DFT results

When the Co-H pair (Co on Cu's site and interstitial H) in Cu (Fm-3m) (108-site supercell, 3.15 Å apart, sharing 3 host neighbours, H beside 6 Cu) is calculated with r2SCAN (remark: not checked against measurements; a lower filling of the d orbitals may be missing), the binding energy (positive for attraction) is -0.023 eV.
We ran RPBE on rescaled r2SCAN geometries on the Cl_Mo–F_Mo pair (with F off-center) in cubic molybdenum (Im-3m) (2.41 Å pair in a 108-site cell, parent sites 2.73 Å apart, no host atom common to both first shells, F–Mo coordination number 4) (remark: the same calculation in r2SCAN missed its lab check on indium's pairs in Cu and Ag; may include binding to the vacancy beside F; the interaction reaches far, so further shells and periodic images may matter) and found that its binding energy (positive for attraction) is 1.593 eV.
We ran PBEsol on rescaled r2SCAN geometries on the substitutional-interstitial W-O pair (W on the Al site) in tetragonal copper dialuminide (I4/mcm) (theta phase, supercell of 96 atoms when defect-free) (remark: not checked against measurements; the interaction reaches far, so further shells and periodic images may matter) and found that its binding energy (most stable structure identified, positive for attraction and negative for repulsion) is 0.164 eV.
When one Ca atom on free-standing monolayer 1H-WSe2 with O in place of one Se of the upper face is calculated with rev-vdW-DF2 on r2SCAN+rVV10 geometries (remark: the same calculation in r2SCAN+rVV10 missed its lab check), the binding strength at the deepest site, measured from the isolated atom (positive if bound) is 1.60 eV, the transition-state energy for penetration relative to the free atom is 3.07 eV, the relative energy of the deepest site (zero: adatom on pristine sheet) is -0.96 eV and the transition-state energy of through-layer migration, adatom on the pristine layer as reference is 3.72 eV.
We ran r2SCAN on the interstitial-interstitial H–N complex in cubic niobium (Im-3m) (separated by 4.08 Å, 1 host atom adjacent to both, 4 Nb around H, 6 Nb around N, 108-site supercell) (remark: not checked against measurements; the interaction reaches far, so further shells and periodic images may matter) and found that its binding energy (positive for attraction) is 0.076 eV.
When one Re atom on free-standing pristine monolayer 1T-PtS2 is calculated with RPBE on r2SCAN+rVV10 geometries (remark: the same calculation in r2SCAN+rVV10 missed its lab check; may not be converged; at its deepest site the atom has taken the place of one Pt, which it pushed off), the binding strength at the deepest site, measured from the isolated atom (positive if bound) is 4.32 eV.
When Re adatom on a free-standing 1H-MoSe2 monolayer with two neighbouring V_Se2 column vacancies, top and bottom Se missing in each is calculated with r2SCAN+rVV10 (remark: this method missed its lab check), the binding strength at the deepest site, measured from the isolated atom (positive if bound) is 6.12 eV, the energy at the most stable site relative to bulk Re is 1.84 eV and the relative energy of the deepest site (zero: adatom on pristine sheet) is -4.80 eV.
We ran RPBE on rescaled r2SCAN geometries on the interstitial-interstitial H–N complex in hexagonal ruthenium (P63/mmc) (96-site supercell, H–N distance 5.06 Å, no shared host neighbors, H coordinated by 6 Ru and N by 6 Ru) (remark: not checked against measurements) and found that its binding energy (positive for attraction) is -0.009 eV.
When the H-O pair (interstitial H and interstitial O) in Co (Fm-3m) (108-site supercell) is calculated with RPBE on rescaled r2SCAN geometries (remark: not checked against measurements), the binding energy (most stable structure identified, positive for attraction and negative for repulsion) is 0.013 eV.
When the substitutional-interstitial Mn-O pair (Mn on the Rh site) in cubic rhodium (Fm-3m) (separated by 4.19 Å, 1 host atom adjacent to both, 4 Rh around O, 108-site supercell) is calculated with RPBE on rescaled r2SCAN geometries (remark: not checked against measurements), the binding energy (positive for attraction) is 0.069 eV.
We ran RPBE on rescaled r2SCAN geometries on the defect complex of Ga_Si with off-centre O_Ni in orthorhombic nickel monosilicide (Pnma) (MnP-type, 96-site supercell, pair separation 3.63 Å, lattice-site separation 4.09 Å, no common host neighbors, O coordinated by 3 Si) (remark: not checked against measurements; may include binding to the vacancy beside O) and found that its binding energy (positive for attraction) is -0.002 eV.
We ran r2SCAN+rVV10 on one F atom on freestanding graphene perforated by a six-carbon, single-hexagon pore (remark: barely checked against measurements) and found that its energy released on binding the free atom at its most stable site is 5.29 eV, its deepest-site binding energy relative to ½ F2 (negative if favourable) is -4.45 eV and its change in adsorption energy from the pristine sheet to the deepest site, negative if more strongly bound is -3.78 eV.
We ran RPBE-D3(0) on r2SCAN+rVV10 geometries on one S atom on free-standing graphene with a trivacancy (remark: barely checked against measurements) and found that its energy released on binding the free atom at its most stable site is 5.44 eV and its change in adsorption energy from the pristine sheet to the deepest site, negative if more strongly bound is -4.83 eV.
We ran RPBE on rescaled r2SCAN geometries on the interstitial-interstitial C–O complex in cubic tungsten (Im-3m) (supercell size: 108 sites) (remark: not checked against measurements; the interaction reaches far, so further shells and periodic images may matter) and found that its binding energy (most stable structure identified, positive for attraction and negative for repulsion) is 0.537 eV.
When single Cs atom on freestanding graphene with a divacancy reconstructed into three pentagons and three heptagons is calculated with RPBE on r2SCAN+rVV10 geometries (remark: the same calculation in r2SCAN+rVV10 missed its lab check), the binding strength at the deepest site, measured from the isolated atom (positive if bound) is 2.17 eV, the transition-state energy for penetration relative to the free atom is 11.94 eV, the relative energy of the deepest site (zero: adatom on pristine sheet) is -1.07 eV and the transition-state energy of through-layer migration, adatom on the pristine layer as reference is 13.04 eV.
When the interstitial-interstitial C–N complex in cubic ruthenium aluminide (Pm-3m) (CsCl-type structure, 108-site supercell) is calculated with PBEsol on rescaled r2SCAN geometries (remark: not checked against measurements), the binding energy (most stable structure identified, positive for attraction and negative for repulsion) is 0.000 eV.
We ran RPBE on r2SCAN+rVV10 geometries on single Zr atom on S-deficient freestanding monolayer 1T-ZrS2, with a closest pair of S atoms removed from the top and bottom surfaces (remark: the same calculation in r2SCAN+rVV10 missed its lab check; the empty opening is metastable) and found that its binding strength at the deepest site, measured from the isolated atom (positive if bound) is 6.04 eV, its transition-state energy for penetration relative to the free atom is -3.54 eV, its relative energy of the deepest site (zero: adatom on pristine sheet) is -0.78 eV and its transition-state energy of through-layer migration, adatom on the pristine layer as reference is 1.72 eV.
When the N-S pair, with N interstitial and S substituting off-center for Al, in cubic aluminum (Fm-3m) (108-site supercell, N–S distance 4.54 Å, no shared host neighbors, N coordinated by 4 Al and S by 3 Al) is calculated with PBEsol on rescaled r2SCAN geometries (remark: not checked against measurements; may include binding to the vacancy beside S; may not be converged with the k-mesh), the binding energy (positive for attraction) is 0.077 eV.
We ran r2SCAN+rVV10 on one Cs atom on free-standing monolayer 1H-WSe2 with a vacancy of one W and three of its Se neighbours (cut from the upper face) (remark: this method missed its lab check) and found that its binding strength at the deepest site, measured from the isolated atom (positive if bound) is 2.93 eV, its energy at the most stable site relative to bulk Cs is -2.16 eV and its relative energy of the deepest site (zero: adatom on pristine sheet) is -1.47 eV.
We ran r2SCAN+rVV10 on single Pb atom on suspended graphene with a hexavacancy (one C6 ring missing) whose 6 rim atoms are each saturated with one F (remark: this method missed its lab check; a lower state that displaces an atom of the sheet isn't counted) and found that its binding strength at the deepest site, measured from the isolated atom (positive if bound) is 0.52 eV, its energy at the most stable site relative to bulk Pb is 2.58 eV and its relative energy of the deepest site (zero: adatom on pristine sheet) is -0.05 eV.
We ran rev-vdW-DF2 on r2SCAN+rVV10 geometries on one Cr atom adsorbed on 4% biaxially tensile-strained free-standing pristine monolayer 1H-MoS2 (remark: the same calculation in r2SCAN+rVV10 missed its lab check) and found that its binding strength at the deepest site, measured from the isolated atom (positive if bound) is 1.78 eV and its transition-state energy for penetration relative to the free atom is -0.44 eV.
When one V atom on suspended single-layer 1H-WS2 with two adjacent S2 double vacancies, each an empty column is calculated with RPBE on r2SCAN+rVV10 geometries (remark: the same calculation in r2SCAN+rVV10 missed its lab check; a lower state that displaces an atom of the sheet isn't counted), the binding strength at the deepest site, measured from the isolated atom (positive if bound) is 3.71 eV and the relative energy of the deepest site (zero: adatom on pristine sheet) is -2.16 eV.
We ran rev-vdW-DF2 on r2SCAN+rVV10 geometries on Hf adatom on a free-standing 1H-MoSe2 monolayer with two neighbouring V_Se2 column vacancies, top and bottom Se missing in each (remark: the same calculation in r2SCAN+rVV10 missed its lab check; at its deepest site the atom has taken the place of one Mo, which it pushed off) and found that its binding strength at the deepest site, measured from the isolated atom (positive if bound) is 6.86 eV and its relative energy of the deepest site (zero: adatom on pristine sheet) is -4.76 eV.
When one Ca atom on free-standing monolayer 1T-TiS2 with two S vacancies, one in each face and as close as they can be is calculated with HSE06+rVV10 on r2SCAN+rVV10 geometries (remark: the same calculation in r2SCAN+rVV10 missed its lab check; includes a lasting relaxation of the sheet; the empty opening is metastable), the binding strength at the deepest site, measured from the isolated atom (positive if bound) is 4.42 eV and the relative energy of the deepest site (zero: adatom on pristine sheet) is -0.06 eV.